DFT results

beta-SbO2 [C2/c], (110) surface, 7.9 Å film by rSCAN => workfunction 6.6 eV
tetragonal Fe2AsI [P4mm], nanosheet, 2 layers by LDA (remark: doubtful) => workfunction 5.3 eV
rhombohedral Sn2AsI [R-3m], (11-20) facet, 6.4 Å film by LDA => workfunction 4.6 eV
ThRu2B2 [Fddd], (001) surface, 7.5 Å film by GGA-PBEsol => workfunction 3.3 eV
Pt3Al [Pm-3m], (111) surface, 6.7 Å film by GGA-PBEsol => workfunction 5.3 eV
NbW4 [R-3m], (0001) surface, 13.9 Å film by PW91 => workfunction 4.2 eV
trigonal IrPtAl3 [P3m1], (11-20) facet, 8.4 Å film by LDA => workfunction 5.0 eV
AuBi2, (111) slab, about 8 Å thick by RPBE => workfunction 3.7 eV
orthorhombic Pd2Ga [Pnma], (010) facet, 4.1 Å film by GGA-PBE => workfunction 4.7 eV
TlGaSSe, Cd dopant on a Tl site in a sheet, 11.1% Cd by GGA-PBE (remark: doubtful) => workfunction 5.5 eV
delafossite CuInO2, (10-10) facet, 4.8 Å film by GGA-PBEsol => workfunction 5.4 eV
hcp Tc [P63/mmc], (10-10) surface, 14.1 Å film by rev-vdW-DF2 => workfunction 4.8 eV; vs experiment: Tc (P63/mmc): work function = 4.58 eV (polycrystal)
rock-salt HfN [Fm-3m], (110) facet, 19.3 Å film by LDA => workfunction 3.9 eV; vs experiment: HfN (Fm-3m): work function = 3.7 eV
ordered VCl1.5Br1.5, nanosheet by LDA (remark: doubtful) => workfunction 6.0 eV
tetragonal NbP [I41md], (110) facet, 5.9 Å film by GGA-PBE => workfunction 3.7 eV
monoclinic Fe2Co5 [C2/m], (100) facet, 7.9 Å film by GGA-PBE => workfunction 4.3 eV
L10 CoPt [P4/mmm], (110) surface, 3.8 Å film by rVV10 => workfunction 5.4 eV
TiSi, (100) film, about 7 Å thick, with Hf for the outermost Ti by GGA-PBEsol => workfunction 3.8 eV
Ni2GeSi [Pmc21], (010) surface, 11.2 Å film by GGA-PBE => workfunction 4.2 eV
Co, (001) slab, about 10 Å thick, with Cu for the outermost Co by GGA-PBEsol => workfunction 4.7 eV
TiTaW2 [Cmm2], (010) surface, 4.5 Å film by LDA => workfunction 4.8 eV
tetragonal LaRu2P2 [I4/mmm], (101) facet, 11.4 Å film by r²SCAN => workfunction 4.6 eV
cubic EuS [Fm-3m], (110) facet, 12.1 Å film by r²SCAN (remark: doubtful) => workfunction 2.4 eV; vs experiment: EuS (cubic, Fm-3m): work function = 3.3 eV
monoclinic ordered W0.5Mo0.5GeSi [C2/m], (100) facet, 8.0 Å film by optB86b-vdW => workfunction 4.6 eV